amorphous InGaZnO4, O atom (bonded to 1 In and 3 Zn; 3.05 Å from the defect) at interstitial H (charge -1; as H on metal; nearest metals Zn at 1.7 Å, Zn at 1.7 Å, Ga at 2.2 Å, In at 2.8 Å and In at 3.0 Å)
functional: r²SCAN
remark: such values missed their lab check; a learned potential made the glass; usually not the lowest form at this charge
nuclear quadrupole coupling constant C_Q of ¹⁷O: -1.96 MHz
quadrupolar asymmetry parameter η_Q: 0.38